First-principles data

At the PBEsol ΔSCF on r²SCAN+rVV10 geometries level, a Cl atom (bonded to 3 Ru of the surface) of the adsorbed product of the step MoCl5 → MoCl4* + Cl* on clean Ru(0001) surface (adsorbed at an areal density of 0.99/nm²) (remark: its lab check passed, but had no case like this; the product may have lower forms) shows a core-level Cl 2p3/2 binding energy (from the Fermi level, calibrated to one measured line) of 198.90 eV.
According to rev-vdW-DF2, the elementary step CHNH* → HCN* + H* at the Ni/Si-terminated (111) surface of NiSi (remark: not checked against measurements) has a reaction energy (each species adsorbed separately) of -0.21 eV.
At the ωB97X-D3(BJ) level, the gas-phase abstraction Pt(acac)2 + OH → Pt(CH3C(O)CHC(CH2)O)(acac) + H2O (acac: acetylacetonate) shows an activation entropy at 298 K and 1 bar (from separated reactants, doublet path) of -127.0 J/(mol K) and a zero-point contribution to the activation enthalpy (from separated reactants, doublet path) of -5.7 kJ/mol.
According to r2SCAN, the oxygen–oxygen complex (O(i)–O(i)) in HZO (#7) (polar orthorhombic phase, Hf and Zr in alternate (001) planes, charge 0, on the O site with 2 Zr at 2.04 to 2.16 Å and 1 Hf at 2.13 Å, atom: Zr with 8 O at 2.03 to 2.31 Å, 2.1 Å from the defect) has a Bader charge of Zr (ground state) of 2.65 e and a change in the Bader charge of Zr (from the perfect crystal) of -0.02 e.
At the transition-state theory on rev-vdW-DF2//r²SCAN+rVV10 level, the reaction [C5H7O2]* + Ru(dmbd)(CO)3 → [C5H7O2]Ru(dmbd)(CO)2* + CO (Ru(dmbd)(CO)3 = tricarbonyl(2,3-dimethylbutadiene)ruthenium) at a full inhibitor layer of acetylacetone (enol) (bound by Hacac + NH2* → C5H7O2* + NH3; 3.4 per nm²), less one molecule per cell, on a-Si3N4 with 4.3 NH2/nm² and 4.3 NH/nm² (A = 1.16 nm², P = 10 Pa) (remark: not checked against measurements; an unconfirmed saddle; its edge-sharing tetrahedra may be unusually reactive; one patch of a glass that a learned potential made; the slab has a lower form; with estimated vibrations) shows a log10 of the net rate per site in s⁻¹, ignoring competing reactions (150 °C) of -14.9, a log10 of the net rate per site in s⁻¹, ignoring competing reactions (250 °C) of -12.1 and a log10 of the net rate per site in s⁻¹, ignoring competing reactions (350 °C) of -10.2.
According to rev-vdW-DF2, an adlayer of NH on Ni(111) (0.85 nm² cell) (remark: not checked against measurements; the surface itself rearranges; lies above a mixture of thinner and denser layers in rev-vdW-DF2) has a mean formation energy per adsorbate (10.6 per nm², against NH3(g) and H2(g)) of 0.26 eV.
At the HSE06-D3(BJ)//r²SCAN+rVV10 level, the etch reaction HfF4(s) + NH3(g) → HfF4(NH3)(g) of HfF4 in its bulk form (C2/c) (remark: only r2SCAN+rVV10 has a lab check's verdict) shows an overall reaction energy per atom removed of 1.32 eV.
At the B3LYP-D4/C-PCM level, the first saddle point along the Si–N bond-breaking path for Si(NH2)3-N(CH3)2 (SiCN cluster model) + HF + H3O⁺ in water (3 further explicit waters, etchant at 1 mol/L, its parts already together, associative path; at this point: Si-F forms) shows a Si-N distance (bond to the leaving group) of 1.864 Å, a magnitude of the imaginary frequency of 120 cm-1, a Si-F distance (forming bond) of 2.440 Å and an angle between the forming bond and the bond to the leaving group of 72 degrees.
At the r2SCAN level, an O atom (bonded to 4 In; 2.92 Å from the defect) at interstitial H (charge +1; as a hydroxyl; nearest metals In at 2.6 Å, In at 2.6 Å, In at 2.8 Å, In at 2.9 Å and In at 3.1 Å) in non-crystalline In–Ga–Zn oxide with [In]:[Ga]:[Zn] = 3:1:1 (remark: such values missed their lab check; a learned potential made the glass) shows a quadrupole coupling C_Q of ¹⁷O of 0.99 MHz and a field-gradient asymmetry η of 0.40.
According to r²SCAN-D4//ωB97X-D3(BJ), the reaction SiH2(SH)(g) + e⁻ → SiH(SH)⁺(g) + H⁻(g) + e⁻ (remark: not checked against measurements) has a thermochemical threshold energy at 0 K of 10.40 eV.
At the ωB97M-V/SMD//B3LYP-D4 with 12 explicit outer waters level, the aqueous equilibrium [TeCl5]⁻ + Cl⁻ ⇌ [TeCl6]²⁻ (remark: this method missed its lab check; the method's mean absolute error on like measurements is 1.8 log units) shows a log10 of the binding constant at 25 °C of -0.1 and a standard Gibbs energy of reaction at 25 °C of 0.5 kJ/mol.
According to vdW-DF2, NMe3 adsorbed on bare W(110) (adsorbed as the whole molecule, 0.88 per square nanometre) has a shortest bond from adsorbate N to surface W of 2.60 Å.
At the LAK on r²SCAN geometries level, an In atom (bonded to 6 O at 2.09 to 2.41 Å) in low-density a-InGaZnO4 model with ρ = 5.53 g·cm⁻³ (quenched sample no. 4, free of defects) (remark: such values missed their lab check, which had only other elements; a learned potential made the glass) shows a quadrupole coupling C_Q of ¹¹⁵In of -143 MHz.
According to HSE06 (relaxed in HSE06), H at an interstitial site in amorphous Ga-Zn oxide (Ga:Zn = 5:1 at. ratio) (174-atom model no. 5, EF = E_CBM, chemical potential from ½H2) (remark: a learned potential made the glass; not checked against measurements) has a formation energy at the most stable site (charge +1) of -0.13 eV, a formation energy at the most stable site (charge -1, counting only the hydride at -1) of 0.01 eV and a formation energy at the most stable site (charge -1, as a hydroxyl beside two trapped electrons) of -0.19 eV.
At the r²SCAN+rVV10 level, the band of the bend of SiH bonded to three Si (6 modes per cell) at the reacting site before the step SiHCl3(g) → SiCl3* + H* (at two bonded surface atoms (bare Si and bare Si)) on Si(110) with adsorbed H covering the rest of the surface (slab model with a cell area of 1.3 nm²) shows a harmonic wavenumber of the band's lowest mode of 615 cm-1 and a harmonic wavenumber of the band's highest mode of 642 cm-1.
At the r²SCAN+rVV10 level, cation-codoped polar orthorhombic ZrO2 containing Al (6.25% of cation sites) and Ta (6.25% of cation sites) (film orientation (001), -2% biaxial strain, Zr28Al2Ta2O64 simulation cell, one quasi-random structure) shows an effective coordination number of Al of 5.3, a mean bond length of Al of 1.921 Å, an effective coordination number of Zr of 6.7, a mean bond length of Zr of 2.127 Å, an effective coordination number of Ta of 6.6 and a mean bond length of Ta of 2.030 Å.
According to RPBE//rev-vdW-DF2, Al(CH3)2Cl adsorbed on Mo(321) (remark: the same calculation in rev-vdW-DF2 missed its lab check on binding energies; some starts fell apart, so it may be short-lived) has a harmonic free energy of adsorption at 10 Pa (200 °C) of 0.02 eV, a harmonic free energy of adsorption at 10 Pa (300 °C) of 0.32 eV and a harmonic free energy of adsorption at 10 Pa (400 °C) of 0.61 eV.
At the r²SCAN+rVV10//rev-vdW-DF2 level, loss of chlorine to the surface, cyclo[C(CH2CH3)(SiCl2)CHCHCHCH]* → cyclo[C(CH2CH3)(SiCl)CHCHCHCH]* + Cl*, on Ru/Si-terminated CsCl-type RuSi(110) (remark: not checked against measurements) shows a reaction energy (each species adsorbed separately) of 0.35 eV.
At the detailed balance with unit sticking on rev-vdW-DF2 level, surface-bound SiFI3 on IrSi (011) in the b < a < c axis setting, Si-terminated (remark: this method missed its lab check on binding energies; some starts fell apart, so it may be short-lived) shows a log10 of the desorption rate constant in s⁻¹ (200 °C) of 9.0, a log10 of the desorption rate constant in s⁻¹ (300 °C) of 10.4 and a log10 of the desorption rate constant in s⁻¹ (400 °C) of 11.3.
According to r2SCAN, an O atom (bonded to 2 In and 1 Ga; 2.86 Å from the defect) at an O vacancy (charge 0; the missing O was bonded to 2 In, 1 Ga and 1 Zn; nearest metals Ga at 1.7 Å, In at 2.0 Å, In at 2.2 Å, Zn at 2.2 Å and Zn at 3.1 Å) in non-crystalline In–Ga–Zn oxide with [In]:[Ga]:[Zn] = 2:1:1 (remark: not checked against measurements; a learned potential made the glass; it may ionize in a larger cell; with the core hole its sign may differ) has an initial-state O 1s binding-energy shift (relative to its element's mean in the defect-free film) of -0.59 eV and an initial-state O 1s binding-energy shift (relative to the same atom without the defect) of 0.19 eV.
At the HSE06 on r²SCAN+rVV10 geometries level, a 5-layer stack of BN in Ab Ca Ab Ba Ac stacking (registry given bottom first, anions in caps) (remark: not checked against measurements) shows a computed band gap of 5.53 eV.
At the PBE0-D3(BJ)//ωB97X-D3(BJ) level, the reaction InF2(NH2)(g) + e⁻ → InF2⁻(g) + NH2⁺(g) + e⁻ (remark: not checked against measurements) shows a thermochemical threshold energy at 0 K of 10.78 eV.
According to B2GP-PLYP-D3(BJ)//ωB97X-D3(BJ), the gas-phase dissociation GaCl3(py) → GaCl2(py) + Cl (py: pyridine) (remark: not checked against measurements) has a bond dissociation energy at 0 K of 4.51 eV.
At the LC-ωPBE level, a Si dangling bond (backed by three C) near the interface of nitrided SiO2 on the polar faces of 4H-SiC (0.7 Å into the 4H-SiC from interface 1, the Si face, (0001), of 4H-SiC against nitrided SiO2, total charge 0, reaction: Si• + H2 → Si-H + H) (remark: one path at one site in one model; the end is hardly a minimum; the same calculation in HSE06 missed its lab check) shows an energy of the final state relative to the neutral dangling bond alone and H2 in the gas of 0.73 eV.